Simulation summary

formula	space group	case	functional	remark	result	observed
hexagonal CrSi$_{2}$(0001)	-	thickness t = 6.4 Å	PBE	doubtful	electron work function 4.3 eV	CrSi2 (P6222): work function = 3.7 eV
trigonal Ga$_{2}$AlP$_{2}$Sb	P3m1, trigonal	substitutional Sn impurity at the P site (next to 1 Al and 3 Ga), site fraction 1/8	r2SCAN	doubtful: it includes the strain energy of another functional's geometry	substitution energy E$_{sub}$ 1.7 eV	-
Pd2TeSe3	P21	sheet, 2 layers	r2SCAN	doubtful: it includes the strain energy of another functional's geometry	cleavage energy 0.0 J/m^2	-
monoclinic GeSi$_{2}$N$_{4}$(010)	P2$_{1}$/m, monoclinic	thickness t = 5.9 Å	PBEsol	-	CBM depth below vacuum 4.6 eV	-
trigonal HfSe$_{2}$	P-3m1, trigonal	substitutional As impurity at the Se site, doped at 1 in 18, biaxially strained by -0.5% in the (0001) plane	PBE+D3(BJ)	doubtful	net spin magnetic moment per cell 0.275 μB; largest atomic spin magnetic moment 0.026 μB	-
PtSe$_{2}$	-	substitutional In impurity at the Pt site in a sheet, doped with 8.33% indium	PBEsol	-	electron work function 5.6 eV	-
tetragonal KMgScN$_{2}$	P-4m2, tetragonal	substitutional In impurity at the Mg site, site fraction 1/8	PBEsol	-	substitution energy E$_{sub}$ 2.4 eV	-
Ga4AlAs5	R3m	neutral As vacancy (site 4 of 5), 40-atom cell, from the pure elements	PET-OMat-S+D3(BJ) (machine-learned potential)	-	defect formation energy 3.5 eV	-
orthorhombic Ni$_{2}$SiGe(010)	Pmc2$_{1}$, orthorhombic	thickness t = 17.3 Å	RPBE	doubtful: it includes the strain energy of another functional's geometry	E$_{surf}$ 1.7 J/m^2	-
orthorhombic Na$_{4}$Pd$_{3}$AuPb$_{4}$	C222, orthorhombic	-	PET-OMat-S (machine-learned potential)	-	bulk modulus B 43 GPa	-
tetragonal HfZrN$_{2}$(110)	P4/mmm, tetragonal	thickness t = 4.6 Å	PBE	-	E$_{surf}$ 1.5 J/m^2	-
trigonal CuI	P3m1, trigonal	2D sheet, 3L	PET-MAD-S 1.6+D3(BJ) (machine-learned potential)	-	cleavage energy 0.3 J/m^2	-